Compound, Symmetry, Method, Result
AcMo(BO3)2, #148, r²SCAN+U shifted to the HSE06 gap, long-wavelength refractive index 1.88; electronic contribution to the dielectric constant 3.55; n(589 nm) 1.92; Δn(λ → ∞) 0.077; optical birefringence at 589 nm 0.084; Abbe coefficient 40
Pd(O2)F2, #2, r²SCAN+rVV10 shifted to the HSE06 gap, long-wavelength refractive index 2.59; electronic contribution to the dielectric constant 6.73; n(589 nm) 3.50; Δn(λ → ∞) 1.289; optical birefringence at 589 nm 2.740; lowest photon energy with direct absorption coefficient α_dir ≥ 1 μm⁻¹ 2.21 eV
SrUO4, #57, r²SCAN shifted to the HSE06 gap, long-wavelength refractive index 2.01; electronic contribution to the dielectric constant 4.04; n(589 nm) 2.06; Δn(λ → ∞) 0.054; optical birefringence at 589 nm 0.043; Abbe coefficient 29
Ba3LaBiS6, R-3c, r²SCAN+rVV10 shifted to the HSE06 gap, long-wavelength refractive index 2.48; electronic contribution to the dielectric constant 6.14; n(589 nm) 2.65; Δn(λ → ∞) 0.113; optical birefringence at 589 nm 0.140; Abbe coefficient 11
C16H8N2, #2, r²SCAN+rVV10 shifted to the HSE06 gap, long-wavelength refractive index 2.10; electronic contribution to the dielectric constant 4.39; n(589 nm) 2.91; Δn(λ → ∞) 0.783; optical birefringence at 589 nm 2.340; lowest photon energy with direct absorption coefficient α_dir ≥ 1 μm⁻¹ 2.08 eV
Sr2BiFeO6, #14, r²SCAN+U shifted to the HSE06 gap, long-wavelength refractive index 2.29; electronic contribution to the dielectric constant 5.26; n(589 nm) 2.52; Δn(λ → ∞) 0.052; optical birefringence at 589 nm 0.112; lowest photon energy with direct absorption coefficient α_dir ≥ 1 μm⁻¹ 2.46 eV
Ca2AlGeAs, #11, r²SCAN shifted to the HSE06 gap, long-wavelength refractive index 3.50; electronic contribution to the dielectric constant 12.2; n(589 nm) 4.08; Δn(λ → ∞) 0.469; optical birefringence at 589 nm 0.617; lowest photon energy with direct absorption coefficient α_dir ≥ 1 μm⁻¹ 0.88 eV
C6H14N8O10S, #15, r²SCAN+rVV10 shifted to the HSE06 gap, long-wavelength refractive index 1.68; electronic contribution to the dielectric constant 2.82; n(589 nm) 1.71; Δn(λ → ∞) 0.236; optical birefringence at 589 nm 0.262; Abbe coefficient 33
Cs3Pb2Br3Cl4, Immm, r²SCAN+rVV10 shifted to the HSE06 gap, long-wavelength refractive index 1.90; electronic contribution to the dielectric constant 3.59; n(589 nm) 2.00; Δn(λ → ∞) 0.094; optical birefringence at 589 nm 0.159; Abbe coefficient 9.0
(H3O)ReO4, #2, r²SCAN+rVV10 shifted to the HSE06 gap, long-wavelength refractive index 1.86; electronic contribution to the dielectric constant 3.46; n(589 nm) 1.90; Δn(λ → ∞) 0.052; optical birefringence at 589 nm 0.055; Abbe coefficient 30
LiCa2SiN3, P21/c, r²SCAN shifted to the HSE06 gap, long-wavelength refractive index 2.13; electronic contribution to the dielectric constant 4.55; n(589 nm) 2.20; Δn(λ → ∞) 0.017; optical birefringence at 589 nm 0.021; Abbe coefficient 22
NaV2AsO8, #12, r²SCAN shifted to the HSE06 gap, long-wavelength refractive index 1.96; electronic contribution to the dielectric constant 3.84; n(589 nm) 2.01; Δn(λ → ∞) 0.109; optical birefringence at 589 nm 0.114; Abbe coefficient 25